dielectric-dependent PBE0 predicts that a-Si0.8B0.2O1.9/InGaAs2 (remark: a learned potential made the glass; this method failed its lab check) has a theoretical insulator gap of 10.119 eV.
r2SCAN+rVV10 with HSE06 band edges predicts that Dy2O3 (110) (Ia-3) with an InP (110) (F-43m) overlayer (remark: 4f levels left out) has a valence offset (film less substrate) of 1.89 eV and a conduction offset (film less substrate) of -2.22 eV.
r2SCAN with HSE06 band edges gives the Sn/SiGe (001) metal-semiconductor junction (remark: this method failed a lab check: a barrier's change between two contacts on one III–V crystal; this method failed a lab check: a barrier's change between two nitrides or other such compounds on Si or Ge) an electron barrier of 0.80 eV and a hole barrier of 0.24 eV.
r2SCAN with HSE06 band edges gives PbPt/a-HfSiO4 (remark: a learned potential made the glass; doubtful) a hole barrier of 4.399 eV.
HSE06+SOC predicts that In0.1875Al0.6875Ga0.125N/Al0.25Ga0.75N on GaN(10−10) (remark: this method failed a lab check: barrier for holes) has a hole barrier from the first layer into the second of -0.185 eV.
r2SCAN+rVV10 gives PdCoO2 (0001) (R-3m)/YOF (0001) (R-3m) a shortest distance across of 2.14 Å and an interface dipole of 0.73 eV.
r2SCAN meta-GGA predicts that AlSr/a-HfO2 (remark: a learned potential made the glass; this method failed a lab check: effective work function on HfO₂) has an effective work function of 3.300 eV.
r2SCAN with HSE06 band edges predicts that the Sb/O-terminated diamond (111) metal-semiconductor junction (remark: this method failed its lab check) has an electron barrier of 4.29 eV and a hole barrier of 1.01 eV.
r2SCAN meta-GGA gives the Sc2Pt/diamond (111) metal-semiconductor junction an interface energy of 2.71 J/m².
r2SCAN meta-GGA gives the LaSn3/Ge (111) metal-semiconductor junction an interface energy of 0.20 J/m².
r2SCAN+rVV10 gives Ru (0001) (P63/mmc)/MgB7 (011) (Imma) a shortest distance across of 2.06 Å and an interface dipole of 0.16 eV.
r2SCAN meta-GGA gives the NbGa3/ZnSe (110) metal-semiconductor junction an interface energy of 1.20 J/m².
r2SCAN+rVV10 gives RbNdSe2 (0001) (R-3m)/Cs2ZrCl6 (111) (Fm-3m) a work of separation of 0.39 J/m², a shortest distance across of 3.28 Å and an interface dipole of -1.66 eV.
r2SCAN+rVV10 with HSE06 band edges gives KPrTe2 (10-14) (R-3m) with a Ba2ZnAs2 (010) (Ibam) overlayer (remark: 4f levels left out) a valence offset (film less substrate) of 0.55 eV and a conduction offset (film less substrate) of 0.07 eV.
r2SCAN+rVV10 with HSE06 band edges predicts that TmTl (110) (Pm-3m) deposited on La2O3 (110) (Ia-3) (remark: this method failed a lab check: a barrier's change between two metals on one substrate; 4f levels left out) has an electron barrier of 0.64 eV and a hole barrier of 4.27 eV.
r2SCAN with HSE06 band edges predicts that Zr3Tl/a-SiO2 (remark: a learned potential made the glass; doubtful) has a hole barrier of 5.311 eV.
r2SCAN+rVV10 with HSE06 band edges gives HfSiO4 (101) (I41/amd) with a CdTe (110) (F-43m) overlayer a valence offset (film less substrate) of 2.23 eV and a conduction offset (film less substrate) of -3.77 eV.
r2SCAN+rVV10 predicts that HfO2 (110) (Fm-3m)/C (110) (Fd-3m) has a shortest distance across of 1.48 Å.
r2SCAN with HSE06 band edges predicts that the Ni/InP (110) metal-semiconductor junction (remark: this method failed a lab check: a barrier's change between two contacts on one III–V crystal; this method failed a lab check: a barrier's change between two nitrides or other such compounds on Si or Ge) has an electron barrier of 0.51 eV and a hole barrier of 0.83 eV. In the lab, Ni on InP shows a Schottky barrier for electrons of 0.32 eV (single crystal, (110) face, n-type, clean UHV-cleaved surface, I-V) and a Schottky barrier for holes of 1.14 eV ((100) face, 300 K, p-type, chemically etched surface, C-V).
r2SCAN+rVV10 predicts that I41md TaAs(103) on Fddd Ag2SO4(111) (remark: this method failed a lab check: work of separation) has a work of separation of 1.11 J/m².
r2SCAN+rVV10 gives SiO2 (101) (P41212)/WS2 (0001) (P63/mmc) a work of separation of 0.31 J/m², a shortest distance across of 2.69 Å and an interface dipole of 0.51 eV.
r2SCAN+rVV10 predicts that Hf (10-11) (P63/mmc)/BaTiO3 (11-20) (R3m) has a shortest distance across of 2.11 Å and an interface dipole of 0.50 eV.
HSE06+SOC predicts that the Ga0.8125Al0.1875Sb–InSb0.125As0.875 heterointerface, (001) orientation, at the in-plane lattice constant of Al0.125Ga0.875Sb has an electron barrier from the first layer into the second of -1.004 eV, a hole barrier from the first layer into the second of 0.344 eV, a theoretical first layer's gap of 0.794 eV and a theoretical second layer's gap of 0.134 eV.
r2SCAN+rVV10 with HSE06 band edges predicts that HfSiS (001) (P4/nmm) deposited on AgGaS2 (103) (I-42d) (remark: this method failed a lab check: a barrier's change between two metals on one substrate) has an electron barrier of 0.31 eV and a hole barrier of 1.96 eV.
r2SCAN+rVV10 gives W2B (101) (I4/mcm)/PdCu3 (100) (Pm-3m) a work of separation of 4.16 J/m², a shortest distance across of 2.14 Å and a contact potential of -0.50 eV.
r2SCAN+rVV10 with HSE06 band edges gives CuAlTe2 (103) (I-42d) with a CuInSe2 (103) (I-42d) overlayer, fit 2 (remark: not checked against measurements) a valence offset (film less substrate) of -0.21 eV and a conduction offset (film less substrate) of -1.58 eV.
dielectric-dependent PBE0 gives a-Al0.6Ba0.4O1.3/Si (remark: a learned potential made the glass; this method failed its lab check) a theoretical insulator gap of 6.029 eV.
r2SCAN+rVV10 predicts that Mo (110) (Im-3m)/SiC (110) (F-43m) has a shortest distance across of 2.28 Å and an interface dipole of -0.01 eV.
r2SCAN+rVV10 with HSE06 band edges gives CoPt (100) (P4/mmm) deposited on KHoS2 (10-11) (R-3m) (remark: this method failed a lab check: a barrier's change between two metals on one substrate; 4f levels left out) an electron barrier of 1.55 eV and a hole barrier of 1.63 eV.
r2SCAN+rVV10 with HSE06 band edges gives C2/m Ta2Te3(20-1) on I41/a SrWO4(101) (remark: this method failed a lab check: a barrier's change between two metals on one substrate) an electron barrier of 3.81 eV and a hole barrier of 2.14 eV.
r2SCAN with HSE06 band edges predicts that the TiTe/ZnO (0001) metal-semiconductor junction (remark: this method failed its lab check) has an electron barrier of -0.23 eV and a hole barrier of 2.73 eV.
r2SCAN+rVV10 gives PtGeSe (010) (Pca21)/SrZrO3 (100) (Pm-3m) a work of separation of 0.62 J/m², a shortest distance across of 2.97 Å and an interface dipole of 0.09 eV.